Calculated properties

Formula; Case; Method; Remark; net Ru atom uptake per ALD cycle at 200 °C [atoms/nm²]; net Ru atom uptake per ALD cycle at 300 °C [atoms/nm²]; net Ru atom uptake per ALD cycle at 400 °C [atoms/nm²]
Ru thermal ALD process RuCp2/(CH₃)₂NNH₂ on Ru(0001); doses: 10 Pa for 2 s then 100 Pa for 10 s, with 5 s purges; a mean-field microkinetic model on rev-vdW-DF2 (worse than guessing on published processes); "this model missed its lab check; the model has no sink for the precursor's carbon, so any that stays limits growth; no growth of Ru, with solid C favoured; that may be false, as this functional puts deposition too far uphill"; 0.00; 0.00; 0.00